Simulation summary

* Ni(CH2CHCH2)2(ads) → Ni(CH2CHCH2)(CH2CHCH)(ads) + H(ads) on Al-terminated Ni2Al3(10-11): rev-vdW-DF2 C-H distance in the transition state (breaking bond) 1.60 Å, magnitude of the transition state's imaginary frequency (rigid slab) 1039 cm-1, net Bader charge on the adsorbate in the transition state -3.47 e, zero-point correction to the forward barrier -0.18 eV
* otherwise H-covered Si(001)-2×1, band of the rock of CH3 bonded to Si (2 modes per cell) at the reacting site after the step SiH3CH3(g) → SiH3* + CH3* (at the two atoms of one dimer (bare Si and bare Ge)), 2.4 nm² cell: r2SCAN+rVV10 (remark: the product may have lower forms) harmonic wavenumber of the band's lowest mode 779 cm-1, harmonic wavenumber of the band's highest mode 783 cm-1
* amorphous In-Ga-Zn-O (In:Ga:Zn = 1:1:2), Zn atom (bonded to 4 O; 2.88 Å from the defect) at interstitial H (charge +1; as a hydroxyl; nearest metals In at 2.7 Å, In at 2.8 Å, Zn at 2.9 Å, Zn at 2.9 Å and Ga at 3.1 Å): LAK on r2SCAN geometries (remark: such values missed their lab check; a learned potential made the glass) quadrupole coupling C_Q of ⁶⁷Zn 30.1 MHz
* amorphous Ga-Zn mixed oxide with a molar Ga-to-Zn ratio of 1:1, O atom (bonded to 2 Ga and 1 Zn; 1.61 Å from the defect) at interstitial H (charge -1; as a hydroxyl; nearest metals Zn at 2.2 Å, Zn at 2.4 Å, Ga at 2.5 Å, Ga at 3.0 Å and Ga at 3.0 Å): HSE06 on r2SCAN geometries (remark: such values missed their lab check; a learned potential made the glass; metals trap two of the electrons; includes a lasting rearrangement of the glass) quadrupole coupling C_Q of ¹⁷O -3.92 MHz
* zinc blende indium phosphide, H–N complex (H_i–N_P), charge 0, spin 1/2, about C3v symmetry, nucleus: P with 4 In at 2.55 to 2.56 Å, 6.34 Å from the atom with the most spin, mean of 3 alike: PBEsol on HSE06 geometries (remark: the isotropic part lacks core polarization; in a test radical the isotropic part was over 25% off the all-electron value) isotropic ³¹P hyperfine coupling a 58.2 MHz, axial ³¹P hyperfine coupling b (A∥ = a + 2b) 5.23 MHz
* short-circuited TiN(111)/wz-Al0.67Sc0.33N(0001)/TiN(111) heterostructure with each electrode terminated by its Ti plane, 8 cation planes thick, ordered alloy with zigzag chains of the rarer cation, rock-salt TiN strained to fit the film, single domain, with Mg in place of all the outermost cations at its top interface, polarized away from the top interface: r2SCAN+rVV10 (remark: not checked against measurements; the electrode is strained by up to 5.6%) shift of the top interface's electron barrier from the stoichiometric interface's 0.88 eV
* 3C-silicon carbide, substitutional Cr on the Si site, net spin 1 μB at charge +1 and 2 μB at charge 0: hybrid DFT (HSE06) (remark: such energies were too low in their lab check) vertical emission energy if radiative (electron capture at charge +1) 1.75 eV, vertical photoionization energy (hole release from charge +1) 0.48 eV
* C on Si's site with added F near the interface of nitrided SiO2 on the polar faces of 4H-SiC, 5.8 Å into the 4H-SiC from interface 1, the Si face, (0001), of 4H-SiC against nitrided SiO2: DFT (r2SCAN) (remark: one site in one model; the same calculation in HSE06 missed its lab check) transition level above valence band of 4H-SiC (+1/-1) 1.46 eV
* amorphous In-Ga-Zn-O (In:Ga:Zn = 1:1:4), Zn atom (neighbours O at 1.90, 1.94 and 1.99 Å; H at 1.75 Å; nearest metal Zn at 2.83 Å; 1.75 Å from the defect) at an O vacancy holding one H (charge 0; as H on metal; the missing O was bonded to 1 In and 2 Zn; nearest metals Zn at 1.8 Å, Zn at 1.9 Å, In at 2.5 Å, Zn at 2.8 Å and In at 3.0 Å): DFT (r2SCAN) (remark: a learned potential made the glass; this form is never the stable one in HSE06) net s spin on the atom (in its PAW sphere) 0.002 electrons, net p spin on the atom (in its PAW sphere) 0.004 electrons, net d spin on the atom (in its PAW sphere) 0.006 electrons
* a free-standing (111) film of 5 cation layers cut from cubic (fluorite, Fm-3m) CeO2, with 3 × (O replaced by NH) on each face per 51 Å² cell: one-shot HSE06 on r2SCAN+rVV10 orbitals and geometries (remark: not checked against measurements; sensitive to the arrangement of H; one-shot gaps come out too wide in this compound; the k-mesh can miss a band edge) electron affinity (mean of both faces) 1.85 eV, calculated band gap (counting any surface states) 3.78 eV
* amorphous In-Ga-Zn-O (In:Ga:Zn = 1:4:1), O atom (bonded to 3 Ga; 2.78 Å from the defect) at an O vacancy holding one H (charge +1; as H on metal; the missing O was bonded to 1 In and 2 Ga; nearest metals Ga at 2.1 Å, In at 2.5 Å, Ga at 2.6 Å, Ga at 3.2 Å and Ga at 3.4 Å): DFT (r2SCAN) (remark: not checked against measurements; a learned potential made the glass; without the cell's charged background, about 0.2 eV higher per unit of positive charge; with the core hole its sign may differ) initial-state O 1s binding-energy shift (relative to its element's mean in the defect-free film) -0.24 eV, initial-state O 1s binding-energy shift (relative to the same atom without the defect) 0.12 eV
* ZnO (P63mc) with Bi on 6.25% of the Zn sites (2.6×10²¹ cm⁻³), periodic array of neutral dopants, at the undoped r2SCAN lattice, no spin-orbit coupling: DFT (r2SCAN) (remark: not checked against measurements) Fermi level above the conduction band edge (undoped host with as many electrons in rigid bands) 1.769 eV, density of states at the Fermi level (undoped host with as many electrons in rigid bands) 3.3e+21 per eV per cm³
* tetragonal (P42/nmc) Hf0.5Zr0.5O2, clamped to the polar phase's (101) plane at -1% biaxial strain, in its own lowest orientation, one quasi-random Hf16Zr16O64 cell: r2SCAN+rVV10 (remark: this method missed its lab check) energy relative to the polar Pca21 film 56.3 meV per formula unit
* gaseous GeH2Br2, name: dibromogermane: G0W0@ωB97X-D3(BJ)//ωB97X-D3(BJ) (remark: not checked against measurements) binding energy of occupied level 7 (counted from the highest, with levels of like energy grouped) 24.3 eV, binding energy of occupied level 8 (counted from the highest, with levels of like energy grouped) 24.9 eV
* the gas-phase ion-pair formation e⁻ + Hf(NHtBu)(OMe)3 → Hf(NHtBu)(OMe)2⁺ (rearranged) + OCH3⁻ + e⁻: B2GP-PLYP-D3(BJ)//ωB97X-D3(BJ) (remark: not checked against measurements) thermochemical threshold energy at 0 K 9.17 eV
* amorphous In-Ga-Zn oxide (In:Ga:Zn = 2:1:3), O atom (bonded to 1 In and 2 Ga; 2.74 Å from the defect) at an O vacancy holding one H (charge -1; as H on metal; the missing O was bonded to 1 In and 3 Zn; nearest metals Zn at 2.0 Å, Zn at 2.2 Å, In at 2.2 Å, Zn at 2.4 Å and Zn at 3.2 Å): HSE06 on r2SCAN geometries (remark: such values missed their lab check; a learned potential made the glass; it may ionize in a larger cell; metals trap two of the electrons, and in HSE06 such forms are almost never as stable as charge +1) quadrupole coupling C_Q of ¹⁷O 5.04 MHz
* reaction (Cp)* → cyclo[CCHCHCHCH]* + H* on Si-terminated hexagonal MoSi2(10-11): optB88-vdW//rev-vdW-DF2 (remark: not checked against measurements) reaction energy (each species adsorbed separately) -0.60 eV
* cubic ScAl (No. 221), substitutional Ag on the Sc site, rich limits set by the pure elements or spontaneous vacancies, ignoring other compounds: PBEsol on r2SCAN geometries (remark: not checked against measurements) solution energy (Sc-rich, Ag from bulk Ag) 0.82 eV, solution energy (Al-rich, Ag from bulk Ag) -0.12 eV
* cubic trimolybdenum silicide (No. 223), Al diffusing interstitially: PBEsol on r2SCAN geometries (remark: not checked against measurements) energy of the true interstitial above the lowest form, where it takes a host atom's site 0.05 eV
* pristine (-111) facet of m-ZrO2, C atom (in C12H29N3Ta; bonded to 2 H, N and C; one of 4 alike) of reacted Ta(NtBu)(NEt2)3 (split into C12H29N3Ta (on O and Zr) and C4H10N (on Zr)), coverage 0.56 per nm²: r2SCAN on r2SCAN+rVV10 geometries (remark: other products may be lower) Bader charge of C (ground state) 0.37 e, Bader charge of C (with the core hole, counting its charge) -0.74 e, adsorbate's gain of Bader electrons with the core hole (which overstates the charge transfer) 0.16, range of the initial-state C 1s shifts over the like atoms (highest less lowest) 0.18 eV
* Si0.5Ge0.5(100), with OH on each dimer's Si and H on its Ge, on alternate sides of the row, surface Si atom (bonded to Si and 2 Ge, and to Si of the adsorbate; 1.6 Å below the adsorbate-free surface's top heavy atom) beside reacted Si2H6 (split into SiH3 (on Si) and H4OSi (with OH from the slab, with no bond to the surface)), coverage 0.82 per nm²: PBEsol ΔSCF on r2SCAN+rVV10 geometries (remark: its lab check passed, but had no case like this; one random arrangement of the alloy; other products may be lower) core-level Si 2p3/2 binding energy (from the vacuum level of the adsorbate-free surface, calibrated to one measured line) 103.80 eV, core-level Si 2p3/2 binding-energy shift (relative to the substrate's own line) 0.04 eV
* SiH2(NHtBu)2 adsorbed on bare Ti(0001), coverage 0.64 per nm², reacted: split into SiC8H21N2 (on Ti) and H (on Ti), 1 Si-H bond opened: r2SCAN+rVV10 (remark: this method missed its lab check; the slab's magnetism is unchecked; the slab's magnetism is probably much exaggerated; other products may be lower) reactive adsorption energy from the gas (negative if exothermic) -3.72 eV
* amorphous Ga-Zn oxide (Ga:Zn = 5:1), O atom (bonded to 3 Ga at 1.87 to 1.95 Å) (the lower in coupling of 2 such), defect-free, quenched sample 4: HSE06 on r2SCAN geometries (remark: such values missed their lab check; a learned potential made the glass) quadrupole coupling C_Q of ¹⁷O 3.04 MHz
* Hf0.5Zr0.5O2 (polar orthorhombic, Pca2_1) with Mg on 3.12% of cation sites and O-site vacancies of which 1.56% of O sites are compensating and 1.56% uncompensated, stress-free, one quasi-random Zr16Hf15MgO62 cell, single domain, axis 1 the long one and 3 along the polarization as counted from fluorite: r2SCAN+rVV10 (remark: not checked against measurements) elastic constant C44 81 GPa, elastic constant C55 82 GPa, elastic constant C66 121 GPa